Simulation summary

According to HSE06 ΔSCF on r²SCAN geometries, a molybdenum interstitial defect (Mo_i) in zinc-blende gallium monoarsenide (space group F-43m, no. 216) (charge 0, atom: As with 4 Ga at 2.44 to 2.51 Å and 1 Mo at 2.86 Å, 2.9 Å from the defect) (remark: such values missed their lab check; one k-point can split like atoms by about 0.3 eV) has a ΔEB(As 3d) relative to the perfect crystal of -0.09 eV.